Relaxed structures from a DFT study of SiH2 adsorbed on Ru/Si-terminated CsCl-type RuSi(110) precovered with 8.2 Si per nm²

They can include metastable forms and reference structures, such as a clean host or a free molecule. Learned potentials proposed many of the starting structures, and made any amorphous part.

A slab (H2Ru32Si41), relaxed in rev-vdW-DF2 with the first 32 atoms held:
75
Lattice="10.1525 0 0 -3.3842 9.5719 0 0 0 25" pbc="T T F"
Ru 0.846 1.196 6
Si 3.384 1.196 6
Ru 5.922 1.196 6
Si 8.46 1.196 6
Si 0 3.59 6
Ru 2.538 3.59 6
Si 5.076 3.59 6
Ru 7.614 3.59 6
Ru -0.846 5.982 6
Si 1.692 5.982 6
Ru 4.23 5.982 6
Si 6.768 5.982 6
Si -1.692 8.375 6
Ru 0.846 8.375 6
Si 3.384 8.375 6
Ru 5.922 8.375 6
Si 0 0 8.072
Ru 2.538 0 8.072
Si 5.076 0 8.072
Ru 7.614 0 8.072
Ru -0.846 2.393 8.072
Si 1.692 2.393 8.072
Ru 4.23 2.393 8.072
Si 6.768 2.393 8.072
Si -1.692 4.786 8.072
Ru 0.846 4.786 8.072
Si 3.384 4.786 8.072
Ru 5.922 4.786 8.072
Ru -2.538 7.179 8.072
Si 0 7.179 8.072
Ru 2.538 7.179 8.072
Si 5.076 7.179 8.072
Ru 0.883 1.179 10.14
Si 5.072 3.6 10.133
Ru 7.621 3.583 10.116
Ru -0.834 5.979 10.136
Ru 4.216 5.99 10.115
Si 6.794 5.992 10.116
Si -1.673 8.375 10.121
Ru 0.82 8.4 10.145
Ru 5.921 8.372 10.115
Si 3.393 1.211 10.187
Ru 5.895 1.214 10.153
Si 8.443 1.18 10.153
Si -0.005 3.581 10.192
Ru 2.559 3.581 10.156
Si 1.686 5.965 10.203
Si 3.344 8.34 10.17
Si 10.135 0.005 12.139
Ru 5.929 4.826 12.11
Si 5.121 7.149 12.142
Ru 9.271 2.296 12.162
Si 1.668 2.404 12.222
Si 6.791 2.359 12.222
Ru 0.78 4.696 12.224
Si 8.402 4.801 12.23
Si 0.053 7.174 12.248
Ru 2.517 7.195 12.206
Ru -2.469 7.263 12.168
Ru 4.176 9.523 12.179
Si 1.702 9.565 12.245
Ru 2.607 0.073 12.321
Ru 4.257 2.475 12.341
Si 3.307 4.807 12.271
Si 5.669 3.41 14.248
Si 3.978 7.806 14.248
Si -2.238 8.873 14.236
Si 8.851 0.333 14.312
Si 3.399 1.272 14.317
Si 5.754 5.94 14.311
Si 8.15 2.666 14.416
Si -0.527 4.57 14.381
Si -2.103 6.463 14.495
H 4.334 0.546 15.242
H 2.442 2.02 15.202

A slab (H2Ru32Si41), relaxed in rev-vdW-DF2 with the first 32 atoms held:
75
Lattice="10.1525 0 0 -3.3842 9.5719 0 0 0 25" pbc="T T F"
Ru 0.846 1.196 6
Si 3.384 1.196 6
Ru 5.922 1.196 6
Si 8.46 1.196 6
Si 0 3.59 6
Ru 2.538 3.59 6
Si 5.076 3.59 6
Ru 7.614 3.59 6
Ru -0.846 5.982 6
Si 1.692 5.982 6
Ru 4.23 5.982 6
Si 6.768 5.982 6
Si -1.692 8.375 6
Ru 0.846 8.375 6
Si 3.384 8.375 6
Ru 5.922 8.375 6
Si 0 0 8.072
Ru 2.538 0 8.072
Si 5.076 0 8.072
Ru 7.614 0 8.072
Ru -0.846 2.393 8.072
Si 1.692 2.393 8.072
Ru 4.23 2.393 8.072
Si 6.768 2.393 8.072
Si -1.692 4.786 8.072
Ru 0.846 4.786 8.072
Si 3.384 4.786 8.072
Ru 5.922 4.786 8.072
Ru -2.538 7.179 8.072
Si 0 7.179 8.072
Ru 2.538 7.179 8.072
Si 5.076 7.179 8.072
Ru 0.863 1.198 10.117
Ru 5.912 1.186 10.13
Ru 7.619 3.572 10.123
Ru 4.203 6.001 10.128
Si 6.794 5.988 10.119
Ru 0.864 8.364 10.134
Si 3.367 8.373 10.138
Ru 5.914 8.374 10.116
Si 3.4 1.216 10.188
Si 8.443 1.178 10.155
Si -0.015 3.557 10.183
Ru 2.506 3.599 10.151
Si 5.059 3.567 10.163
Ru -0.832 5.959 10.155
Si 1.678 5.968 10.202
Si -1.652 8.407 10.162
Si 0.007 0.002 12.119
Ru 5.93 4.829 12.113
Si 5.126 7.151 12.146
Ru 2.556 0.013 12.195
Si 6.783 2.35 12.223
Ru 9.265 2.269 12.179
Ru 4.287 2.493 12.218
Si 3.361 4.785 12.177
Si 8.408 4.796 12.233
Ru -2.501 7.243 12.173
Si 0.001 7.223 12.187
Ru 4.131 9.493 12.2
Si 5.028 0.034 12.333
Si 1.721 2.384 12.304
Ru 0.805 4.716 12.331
Ru 2.454 7.128 12.304
Si 5.617 3.384 14.25
Si -2.176 8.928 14.214
Si 8.921 0.414 14.273
Si 5.753 5.916 14.305
Si 1.738 5.953 14.33
Si 4.029 7.824 14.253
Si 8.108 2.691 14.423
Si -0.633 4.614 14.447
Si -2.15 6.546 14.528
H 2.655 5.121 15.18
H 0.973 6.827 15.279

A slab (H2Ru32Si41), relaxed in rev-vdW-DF2 with the first 32 atoms held:
75
Lattice="10.1525 0 0 -3.3842 9.5719 0 0 0 25" pbc="T T F"
Ru 0.846 1.196 6
Si 3.384 1.196 6
Ru 5.922 1.196 6
Si 8.46 1.196 6
Si 0 3.59 6
Ru 2.538 3.59 6
Si 5.076 3.59 6
Ru 7.614 3.59 6
Ru -0.846 5.982 6
Si 1.692 5.982 6
Ru 4.23 5.982 6
Si 6.768 5.982 6
Si -1.692 8.375 6
Ru 0.846 8.375 6
Si 3.384 8.375 6
Ru 5.922 8.375 6
Si 0 0 8.072
Ru 2.538 0 8.072
Si 5.076 0 8.072
Ru 7.614 0 8.072
Ru -0.846 2.393 8.072
Si 1.692 2.393 8.072
Ru 4.23 2.393 8.072
Si 6.768 2.393 8.072
Si -1.692 4.786 8.072
Ru 0.846 4.786 8.072
Si 3.384 4.786 8.072
Ru 5.922 4.786 8.072
Ru -2.538 7.179 8.072
Si 0 7.179 8.072
Ru 2.538 7.179 8.072
Si 5.076 7.179 8.072
Ru 0.864 1.197 10.115
Ru 5.922 1.193 10.136
Ru 2.535 3.591 10.125
Ru 7.618 3.579 10.129
Ru 4.197 6 10.118
Si 6.789 5.993 10.124
Ru 0.862 8.373 10.125
Ru 5.915 8.38 10.121
Si 3.408 1.226 10.177
Si 8.447 1.188 10.153
Si -0.006 3.563 10.201
Si 5.058 3.582 10.174
Si 1.67 5.95 10.204
Ru -0.853 5.98 10.152
Si -1.648 8.397 10.169
Si 3.359 8.371 10.162
Si 0.026 0.002 12.114
Ru 5.919 4.864 12.126
Si 5.083 7.154 12.111
Ru 2.578 0.015 12.176
Ru 9.267 2.254 12.187
Si 6.787 2.353 12.249
Ru 4.29 2.518 12.225
Ru 0.779 4.663 12.221
Si 3.307 4.796 12.239
Si 8.396 4.782 12.248
Si 0.023 7.195 12.224
Ru -2.503 7.259 12.221
Ru 4.144 9.495 12.224
Si 5.042 0.034 12.292
Si 1.732 2.37 12.278
Ru 2.464 7.127 12.257
Si -2.093 8.98 14.206
Si 9.07 0.592 14.287
Si 5.63 3.429 14.261
Si 5.89 6.018 14.282
Si 4.352 8.044 14.322
Si 8.121 2.83 14.43
Si -0.512 4.654 14.39
Si -2.005 6.601 14.565
Si 2.185 7.265 14.662
H 1.279 8.283 15.289
H 2.15 6.029 15.507

A slab (H2Ru32Si41), relaxed in rev-vdW-DF2 with the first 32 atoms held:
75
Lattice="10.1525 0 0 -3.3842 9.5719 0 0 0 25" pbc="T T F"
Ru 0.846 1.196 6
Si 3.384 1.196 6
Ru 5.922 1.196 6
Si 8.46 1.196 6
Si 0 3.59 6
Ru 2.538 3.59 6
Si 5.076 3.59 6
Ru 7.614 3.59 6
Ru -0.846 5.982 6
Si 1.692 5.982 6
Ru 4.23 5.982 6
Si 6.768 5.982 6
Si -1.692 8.375 6
Ru 0.846 8.375 6
Si 3.384 8.375 6
Ru 5.922 8.375 6
Si 0 0 8.072
Ru 2.538 0 8.072
Si 5.076 0 8.072
Ru 7.614 0 8.072
Ru -0.846 2.393 8.072
Si 1.692 2.393 8.072
Ru 4.23 2.393 8.072
Si 6.768 2.393 8.072
Si -1.692 4.786 8.072
Ru 0.846 4.786 8.072
Si 3.384 4.786 8.072
Ru 5.922 4.786 8.072
Ru -2.538 7.179 8.072
Si 0 7.179 8.072
Ru 2.538 7.179 8.072
Si 5.076 7.179 8.072
Ru 0.858 1.198 10.116
Ru 5.905 1.206 10.134
Ru 2.549 3.589 10.137
Si 5.065 3.592 10.132
Ru 7.603 3.592 10.138
Ru 4.221 5.982 10.124
Si 6.781 5.981 10.126
Ru 0.841 8.377 10.118
Ru 5.932 8.362 10.124
Si 3.389 1.201 10.183
Si 8.449 1.184 10.151
Si 0.002 3.58 10.195
Ru -0.848 5.976 10.154
Si 1.684 5.971 10.201
Si 3.336 8.35 10.169
Si -1.668 8.38 10.173
Si -0.002 0.007 12.117
Si 5.084 7.167 12.116
Si 6.799 2.323 12.201
Ru 9.29 2.309 12.171
Ru 0.816 4.695 12.219
Si 3.314 4.801 12.247
Ru 5.888 4.791 12.168
Ru -2.517 7.182 12.244
Si 0.044 7.166 12.242
Ru 2.518 7.213 12.213
Ru -0.853 9.541 12.189
Ru 4.175 9.535 12.171
Si 5.045 0.011 12.264
Si 1.708 2.371 12.264
Ru 4.225 2.407 12.251
Si 8.413 4.785 12.254
Si 5.931 6.217 14.203
Si -2.175 8.935 14.217
Si 8.893 0.311 14.302
Si 5.976 3.522 14.269
Si 3.986 7.861 14.254
Si -0.446 4.571 14.371
Si 8.287 2.653 14.452
Si -1.936 6.564 14.599
Si 4.023 2.284 14.659
H 4.328 1.032 15.424
H 2.922 3.009 15.374

A slab (H2Ru32Si41), relaxed in rev-vdW-DF2 with the first 32 atoms held:
75
Lattice="10.1525 0 0 -3.3842 9.5719 0 0 0 25" pbc="T T F"
Ru 0.846 1.196 6
Si 3.384 1.196 6
Ru 5.922 1.196 6
Si 8.46 1.196 6
Si 0 3.59 6
Ru 2.538 3.59 6
Si 5.076 3.59 6
Ru 7.614 3.59 6
Ru -0.846 5.982 6
Si 1.692 5.982 6
Ru 4.23 5.982 6
Si 6.768 5.982 6
Si -1.692 8.375 6
Ru 0.846 8.375 6
Si 3.384 8.375 6
Ru 5.922 8.375 6
Si 0 0 8.072
Ru 2.538 0 8.072
Si 5.076 0 8.072
Ru 7.614 0 8.072
Ru -0.846 2.393 8.072
Si 1.692 2.393 8.072
Ru 4.23 2.393 8.072
Si 6.768 2.393 8.072
Si -1.692 4.786 8.072
Ru 0.846 4.786 8.072
Si 3.384 4.786 8.072
Ru 5.922 4.786 8.072
Ru -2.538 7.179 8.072
Si 0 7.179 8.072
Ru 2.538 7.179 8.072
Si 5.076 7.179 8.072
Ru 5.937 1.179 10.143
Ru 2.534 3.584 10.117
Ru 7.621 3.573 10.129
Ru -0.853 5.977 10.143
Ru 4.204 5.995 10.098
Si 6.763 5.984 10.101
Ru 0.848 8.372 10.119
Ru 5.926 8.383 10.113
Ru 0.857 1.203 10.154
Si 3.401 1.207 10.176
Si 8.482 1.206 10.189
Si 0.014 3.594 10.21
Si 5.038 3.568 10.158
Si 1.69 5.974 10.175
Si -1.676 8.389 10.184
Si 3.369 8.368 10.171
Ru 5.872 4.826 12.104
Si 0.011 0.037 12.23
Si 6.767 2.393 12.186
Ru 4.251 2.456 12.206
Ru 0.867 4.733 12.215
Si 3.335 4.817 12.218
Si 8.393 4.839 12.195
Si 0.102 7.171 12.197
Si 5.121 7.175 12.153
Ru 7.591 7.207 12.179
Ru 2.575 7.251 12.204
Ru -0.837 9.508 12.211
Ru 4.273 9.567 12.216
Si 5.065 0.034 12.292
Si 1.731 2.349 12.318
Ru -0.834 2.414 12.257
Si 5.55 3.355 14.2
Si -1.638 8.435 14.207
Si -0.497 4.201 14.297
Si 5.752 5.875 14.339
Si 3.835 7.647 14.301
Si -2.037 6.129 14.447
Si 7.894 2.545 14.456
Si 8.319 0.221 14.573
Si -3.162 9.462 15.681
H 0.759 1.232 16.087
H 6.744 8.657 16.92
